formula; space group; case; theory; remark; result; experiment
trigonal Pd₂AuGaSn; P3m1; -; r²SCAN; -; "calculated density 10.80 g/cm3; mean NN distance 2.618 angstrom; cell length a 4.412 angstrom; c 5.457 angstrom; average nearest-neighbor distance at the 8-coordinate Ga site 2.833 angstrom"; -
vacancy-ordered double perovskite rubidium hexachlorostannate(IV); Fm3̄m; under uniaxial strain of -2% in the [001] direction; r²SCAN; -; "calculated density 3.184 g/cm3; mean NN distance 2.697 angstrom; minimum first-shell distance around Sn 2.440 angstrom; longest Sn–neighbour distance in the first coordination sphere 2.451 angstrom; mean lateral strain ε_lat 0.691 %"; -
AgAlSiS4; I-4; -; r²SCAN; -; "calculated density 3.221 g/cm3; mean NN distance 2.216 angstrom; cell length a 5.585 angstrom; c 9.626 angstrom; average nearest-neighbor distance at the 3-coordinate S site 2.321 angstrom"; -
cubic CsK₃AuCl₃; Pm3̄m; -; HSE06; -; "calculated density 3.057 g/cm3; mean NN distance 3.350 angstrom; cell length a 6.699 angstrom; average nearest-neighbor distance around K (CN = 6) 3.350 angstrom; average nearest-neighbor distance around Cs (CN = 6) 3.350 angstrom"; -
rhombohedral Ag₃ScCl₆; R3̄; -; r²SCAN; -; "calculated density 4.085 g/cm3; mean NN distance 2.548 angstrom; cell length a 6.804 angstrom; c 17.68 angstrom; average nearest-neighbor distance around Ag (CN = 6) 2.787 angstrom"; -
monoclinic Ca₂CoNi₂; C2/m; -; PBEsol; not the ground state; "calculated density 4.917 g/cm3; mean NN distance 2.582 angstrom; cell length a 6.342 angstrom; cell length b 8.766 angstrom; c 4.043 angstrom; angle β between the conventional lattice vectors a and c 129.6 °"; -
L10 FeCo; -; -; r²SCAN; -; "calculated density 8.342 g/cm3; mean NN distance 2.457 angstrom; cell length a 2.837 angstrom; c 2.838 angstrom; average nearest-neighbor distance at the 12-coordinate Fe site 2.584 angstrom"; FeCo (wairauite, Pm-3m): density 8.2 g/cm³
trigonal Cu₂GeTe₃ (copper germanium telluride); P31m; -; r²SCAN; -; "calculated density 5.971 g/cm3; mean NN distance 2.562 angstrom; cell length a 7.323 angstrom; c 6.977 angstrom; average nearest-neighbor distance at the 4-coordinate Te site 2.605 angstrom"; Cu2GeTe3 (phase not stated): density 5.92 g/cm³
Ag2ZnGeS3Te; Cm; -; r²SCAN; -; "calculated density 5.131 g/cm3; mean NN distance 2.376 angstrom; cell length a 7.946 angstrom; cell length b 7.633 angstrom; c 7.310 angstrom; angle β between the conventional lattice vectors a and c 122.5 °"; -
tetragonal SrNaN; I4mm; -; HSE06; -; "calculated density 3.957 g/cm3; mean NN distance 2.396 angstrom; cell length a 3.733 angstrom; c 7.504 angstrom; average distance from the Na site to its first coordination shell 2.361 angstrom"; -
Ag2Mg2In2TeSe5; P1; -; r²SCAN; -; "calculated density 4.926 g/cm3; mean NN distance 2.593 angstrom; cell length a 7.461 angstrom; cell length b 7.484 angstrom; c 7.509 angstrom; average nearest-neighbor distance at the 4-coordinate Mg site 2.623 angstrom"; -
tetragonal KInCl₄; I4̄; -; r²SCAN; -; "calculated density 2.517 g/cm3; mean NN distance 2.517 angstrom; cell length a 8.048 angstrom; average nearest-neighbor distance at the 4-coordinate K site 3.226 angstrom"; -
cubic GeO₂ (germanium(IV) oxide); Pa3̄; -; r²SCAN; -; "calculated density 6.720 g/cm3; mean NN distance 1.918 angstrom; cell length a 4.694 angstrom; average nearest-neighbor distance around Ge (CN = 6) 1.918 angstrom"; GeO2 (tetragonal, P42/mnm): density 6.239 g/cm³ (298 K)
tetragonal RuAuSn₄; P4/mmm; -; r²SCAN; -; "calculated density 9.383 g/cm3; mean NN distance 2.775 angstrom; cell length a 4.574 angstrom; c 6.537 angstrom; average nearest-neighbor distance at the 8-coordinate Ru site 2.756 angstrom"; -
tetragonal Rb₂TiBr₆ (rubidium hexabromotitanate(IV)); I4/m; -; PBEsol; -; "calculated density 4.119 g/cm3; mean NN distance 2.757 angstrom; cell length a 7.352 angstrom; c 10.41 angstrom; average nearest-neighbor distance at the 6-coordinate Ti site 2.502 angstrom"; -
MgTe; F-43m; +2% uniaxial strain along [110]; r²SCAN; -; "calculated density 3.718 g/cm3; mean NN distance 2.799 angstrom; minimum first-shell distance around Te 2.799 angstrom; longest Te–neighbour distance in the first coordination sphere 2.809 angstrom; mean lateral strain ε_lat -0.671 %"; unstrained MgTe (wurtzite, P63mc): density 3.85 g/cm³